Calculated properties

At the r²SCAN level, Ga(Si) in rhombohedral Co3Al3Si (space group R-3m) (1 out of 4) (remark: doubtful) shows a net magnetic moment of the simulation cell (spin only) of 5.113 Bohr magnetons. According to r²SCAN, Cu(i)^0 in trigonal NaSrCuF6 (space group P312) (supercell of 27 atoms) has a net magnetic moment of the simulation cell (spin only) of 5 Bohr magnetons and a maximum spin magnetic moment on a single atom of 1.030 Bohr magnetons. According to r2SCAN+D3(BJ)-ATM, Cu substituting for Ge (4-fold site) in titanite-type CaGe2O5 (space group C2/c) (1 in 8) has a net magnetic moment of the simulation cell (spin only) of 3 Bohr magnetons and a maximum spin magnetic moment on a single atom of 1.013 Bohr magnetons. According to PBEsol, Ta(Ag) in chalcopyrite AgAlSe2 (1 out of 10) has a net magnetic moment of the simulation cell (spin only) of 3.926 Bohr magnetons and a maximum spin magnetic moment on a single atom of 1.686 Bohr magnetons. According to r2SCAN+rVV10, Bi substituting for Mn in quadruple perovskite CaCu3Mn4O12 (space group Im-3) (1 in 8) (remark: doubtful: the moment doesn't fit the electron count, so bands are partly filled on this k-mesh) has a net magnetic moment of the simulation cell (spin only) of 27.88 Bohr magnetons and a maximum spin magnetic moment on a single atom of 2.927 Bohr magnetons. At the LDA level, Ga substituting for Hg in Mg2HgZnTe4 (space group P-4m2) (1 in 4) (remark: doubtful) shows a net magnetic moment of the simulation cell (spin only) of 0.004 Bohr magnetons and a maximum spin magnetic moment on a single atom of 0.000 Bohr magnetons. According to r²SCAN, a neutral O interstitial in K2CdN12 (space group C2/m) (45-atom cell) has a net magnetic moment of the simulation cell (spin only) of 2 Bohr magnetons and a maximum spin magnetic moment on a single atom of 0.872 Bohr magnetons. At the HSE06 level, Sb substituting for Bi in Gd3Au3Bi4 (space group I-43d) (1 in 16) shows a net magnetic moment of the simulation cell (spin only) of 84 Bohr magnetons and a maximum spin magnetic moment on a single atom of 7.088 Bohr magnetons. According to AM05, a neutral Sn vacancy in Mg3CdSn2O8 (space group C2/m) (28-atom cell) has a net magnetic moment of the simulation cell (spin only) of 3.999 Bohr magnetons and a maximum spin magnetic moment on a single atom of 0.602 Bohr magnetons. At the LDA level, Ge substituting for Al (next to 3 P and 1 Sb) in Ga2Al2P3Sb (space group P3m1) (25% Ge) (remark: doubtful) shows a net magnetic moment of the simulation cell (spin only) of 0.258 Bohr magnetons and a maximum spin magnetic moment on a single atom of 0.139 Bohr magnetons. At the HSE06 level, As(Te) in tetragonal Ra2TeF2 (space group I4/mmm) (1 out of 5) shows a net magnetic moment of the simulation cell (spin only) of 1 Bohr magnetons and a maximum spin magnetic moment on a single atom of 0.709 Bohr magnetons. At the LDA level, Ti(In) in wurtzite InAs (space group P63mc) (1 out of 18) (remark: doubtful: the moment doesn't fit the electron count, so bands are partly filled on this k-mesh) shows a net magnetic moment of the simulation cell (spin only) of 0.750 Bohr magnetons and a maximum spin magnetic moment on a single atom of 0.742 Bohr magnetons. At the r²SCAN level, V(As)^0 (site 4 of 5) in monoclinic InAl7PAs7 (space group Cm) (supercell of 32 atoms) (remark: doubtful: the moment doesn't fit the electron count, so bands are partly filled on this k-mesh) shows a net magnetic moment of the simulation cell (spin only) of 0.889 Bohr magnetons and a maximum spin magnetic moment on a single atom of 0.099 Bohr magnetons. According to r²SCAN, Bi(Cd) (next to 3 S and 1 Se) in triclinic MgCd3S3Se (space group P1) (1 out of 12) has a net magnetic moment of the simulation cell (spin only) of 1 Bohr magnetons and a maximum spin magnetic moment on a single atom of 0.306 Bohr magnetons. According to PBEsol, Ag(Cu) in hexagonal LaNi4Cu (space group P-6m2) (1 out of 6) (remark: doubtful: two programs disagree under PBEsol) has a net magnetic moment of the simulation cell (spin only) of 3.354 Bohr magnetons. At the SCAN+rVV10 level, Te(I) (site 3 of 6) in trigonal MgI2 (space group P3m1) (1 out of 24) shows a net magnetic moment of the simulation cell (spin only) of 1 Bohr magnetons and a maximum spin magnetic moment on a single atom of 0.412 Bohr magnetons. According to PBEsol, Pb substituting for Tl in PdTl2F6 (space group P-3m1) (1 in 6) has a net magnetic moment of the simulation cell (spin only) of 1 Bohr magnetons and a maximum spin magnetic moment on a single atom of 0.187 Bohr magnetons. According to r2SCAN+rVV10, V(Hf)^0 (site 1 of 3) in orthorhombic Hf2TiN2O3 (space group Amm2) (supercell of 48 atoms) has a net magnetic moment of the simulation cell (spin only) of 4 Bohr magnetons and a maximum spin magnetic moment on a single atom of 1.438 Bohr magnetons. According to r2SCAN+rVV10, Si substituting for As in In3Ga2P4As (space group I-4m2) (1 in 5) (remark: doubtful) has a net magnetic moment of the simulation cell (spin only) of 0.500 Bohr magnetons and a maximum spin magnetic moment on a single atom of 0.090 Bohr magnetons. According to mTASK, Nb(Mg) in cubic Mg2Si (space group Fm-3m) (2.5% Nb-doped) (remark: doubtful: the moment doesn't fit the electron count, so bands are partly filled on this k-mesh) has a net magnetic moment of the simulation cell (spin only) of 2.277 Bohr magnetons and a maximum spin magnetic moment on a single atom of 1.485 Bohr magnetons. According to PBEsol, Co(Ni) (next to 4 Fe, 4 Ni and 4 Pt) in tetragonal Fe3Pt2Pd2Ni3 (space group P4mm) (16.7% Co-doped) (remark: doubtful: differences from other cells or methods may come from unequal k-meshes, smearings or other settings) has a net magnetic moment of the simulation cell (spin only) of 24.87 Bohr magnetons. According to MN15-L, a neutral Cl-on-Tl antisite in TlO3Cl (space group R3m) (35-atom cell) has a net magnetic moment of the simulation cell (spin only) of 2 Bohr magnetons and a maximum spin magnetic moment on a single atom of 0.592 Bohr magnetons. According to LDA, C(B)^0 in tetragonal RbBC4N4 (space group I41/a) (supercell of 40 atoms) has a net magnetic moment of the simulation cell (spin only) of 1 Bohr magnetons and a maximum spin magnetic moment on a single atom of 0.129 Bohr magnetons. At the HSEsol level, Cr(Cu) (next to 4 Al and 4 Cu) in β1-Cu3Al (space group Fm-3m) (1 out of 24) (remark: doubtful) shows a net magnetic moment of the simulation cell (spin only) of 3.967 Bohr magnetons. According to r2SCAN+rVV10, Au substituting for Zn in Cd3ZnS3Te (space group P3m1) (1 in 4) (remark: doubtful: the moment doesn't fit the electron count, so bands are partly filled on this k-mesh) has a net magnetic moment of the simulation cell (spin only) of 0.555 Bohr magnetons and a maximum spin magnetic moment on a single atom of 0.105 Bohr magnetons. At the PBEsol level, Li(i)^0 in monoclinic Mn2VPO7 (space group Cm) (supercell of 33 atoms) shows a net magnetic moment of the simulation cell (spin only) of 31 Bohr magnetons and a maximum spin magnetic moment on a single atom of 4.049 Bohr magnetons. According to LDA, As(Se) (site 2 of 2) in orthorhombic ordered Mg0.5Zn0.5Se (space group Pmc21) (1 out of 16) has a net magnetic moment of the simulation cell (spin only) of 0.983 Bohr magnetons and a maximum spin magnetic moment on a single atom of 0.519 Bohr magnetons. At the optB88-vdW level, S(N) (next to 2 Fe) in monoclinic Ca2FeN2 (space group C2/m) (1 out of 12) (remark: not the ground state) shows a net magnetic moment of the simulation cell (spin only) of 11.57 Bohr magnetons. At the r²SCAN level, Au(Li) in rhombohedral LiLa2FeO6 (space group R-3) (1 out of 4) (remark: not the ground state) shows a net magnetic moment of the simulation cell (spin only) of 14 Bohr magnetons and a maximum spin magnetic moment on a single atom of 3.126 Bohr magnetons. According to r²SCAN, V(Gd)^0 (site 4 of 4) in rhombohedral Sr3Gd4O9 (space group R3) (supercell of 32 atoms) has a net magnetic moment of the simulation cell (spin only) of 46 Bohr magnetons and a maximum spin magnetic moment on a single atom of 6.761 Bohr magnetons. At the PBEsol level, Co(Sc)^0 in orthorhombic ScNbCo2Sb2 (space group Pmn21) (supercell of 24 atoms) shows a net magnetic moment of the simulation cell (spin only) of 3.978 Bohr magnetons and a maximum spin magnetic moment on a single atom of 2.099 Bohr magnetons. According to MS-B86bl, Au(Mg) in tetragonal Mg2AgInSe4 (space group I-42m) (10% Au-doped) has a net magnetic moment of the simulation cell (spin only) of 0.998 Bohr magnetons and a maximum spin magnetic moment on a single atom of 0.209 Bohr magnetons.